Simulation summary

| crystal | space group | system | theory | remark | energy of substitution [eV] |
|---|---|---|---|---|---|
| triclinic Bi<sub>2</sub>Sb<sub>2</sub>STe<sub>5</sub> | P-1, #2 | hafnium atom occupying an antimony lattice site, 1 in every 6 substituted | PET-OMat-S+D3(BJ) (machine-learned potential) | - | -2.16 |
| In8As5Sb3 | Pm | Cd substituting for In (site 8 of 8), 1 in 16 | mBEEF | doubtful: it includes the strain energy of another functional's geometry | 0.69 |